Calculations on MgO4Se (Cmcm) (+3% biaxial strain in the (001) plane) with PET-MAD-S 1.6 (machine-learned potential) yield a volume per atom of 13 Å³ per atom.
Calculations on W3GeSi5 (Fmm2) (at 4 GPa) with DFT (PBE) yield a volume per atom of 14 Å³ per atom.
Calculations on Se3Te5W4 (Pm) (+1.5% biaxial strain in the (001) plane) with optB88-vdW yield a volume per atom of 26 Å³ per atom.
Calculations on In2GeSiO7 (Cm) (-1.5% biaxial strain in the (001) plane) with DFT (PBE) yield a volume per atom of 13 Å³ per atom.